Computed values

r2SCAN+rVV10 run on orthorhombic vanadium(V) oxide (V₂O₅) [Fdd2], substitutional nitrogen impurity at the oxygen site (site 1 of 3), doped with 3.33% nitrogen finished: net μ_spin per cell = 1 Bohr magnetons, largest on-site spin moment = 0.631 Bohr magnetons